Within PBEsol+DMFT, Pt2Pd2Ni5 (100) (space group No. 12) (5.2 Å film) is found to have a maximum long-time d-shell magnetic moment in the paramagnetic phase of 0.839 μ_B, a maximum equal-time d-shell moment of 1.058 μ_B and a quasiparticle mass enhancement 1/Z of 3.902. A Zn-for-Cu substitution (Zn_{Cu}) (site 1 of 2) in Cu2NiSnO4 (space group No. 10) (1 in 8) was studied in PBEsol+DMFT, where its maximum long-time d-shell magnetic moment in the paramagnetic phase equals 1.894 μ_B and its maximum equal-time d-shell moment equals 1.925 μ_B. CrMoCN (space group No. 164) was studied in PBEsol+DMFT, where its maximum long-time d-shell magnetic moment in the paramagnetic phase equals 0.098 μ_B and its maximum equal-time d-shell moment equals 1.874 μ_B. Cl substituting for B in Cr2B (space group I4/mcm) (1 in 8) was studied in PBEsol+DMFT, where its maximum long-time d-shell magnetic moment in the paramagnetic phase equals 0.267 μ_B and its maximum equal-time d-shell moment equals 1.981 μ_B. CuFeSb (11-20) (space group No. 160) (8.1 Å film) was studied in PBEsol+DMFT, where its maximum long-time d-shell magnetic moment in the paramagnetic phase equals 2.787 μ_B and its maximum equal-time d-shell moment equals 2.894 μ_B. Within PBEsol+DMFT, an Al-for-Fe substitution (Al_{Fe}) in CaMnFeSi2 (space group No. 119) (1 in 5) is found to have a maximum long-time d-shell magnetic moment in the paramagnetic phase of 2.500 μ_B and a maximum equal-time d-shell moment of 2.931 μ_B. Within PBEsol+DMFT, SrNi2Sb2 (space group No. 129) is found to have a maximum long-time d-shell magnetic moment in the paramagnetic phase of 0.101 μ_B, a maximum equal-time d-shell moment of 0.951 μ_B and a quasiparticle mass enhancement 1/Z of 1.326. A (110) film of WIr3Co2 (about 8 Å thick (on the ordered crystal's own axes)) was studied in PBEsol+DMFT, where its maximum long-time d-shell magnetic moment in the paramagnetic phase equals 1.145 μ_B, its maximum equal-time d-shell moment equals 1.744 μ_B and its quasiparticle mass enhancement 1/Z equals 1.678. Within PBEsol+DMFT, a neutral Pt vacancy (V_{Pt}) (site 1 of 3) in MnPt7 (space group No. 139) (32-atom cell) is found to have a maximum long-time d-shell magnetic moment in the paramagnetic phase of 4.077 μ_B and a maximum equal-time d-shell moment of 4.162 μ_B. FeIrPt6 (100) (space group No. 139) (3.9 Å film) was studied in PBEsol+DMFT, where its maximum long-time d-shell magnetic moment in the paramagnetic phase equals 2.860 μ_B and its maximum equal-time d-shell moment equals 3.016 μ_B. Within PBEsol+DMFT, LaRhNiSnSb (100) (space group No. 129) (4.4 Å film) is found to have a maximum long-time d-shell magnetic moment in the paramagnetic phase of 0.083 μ_B, a maximum equal-time d-shell moment of 1.169 μ_B and a quasiparticle mass enhancement 1/Z of 1.162. A Ru-for-Ge substitution (Ru_{Ge}) in full-Heusler FeCo2Ge (1 in 8) was studied in PBEsol+DMFT, where its maximum long-time d-shell magnetic moment in the paramagnetic phase equals 2.563 μ_B and its maximum equal-time d-shell moment equals 2.764 μ_B.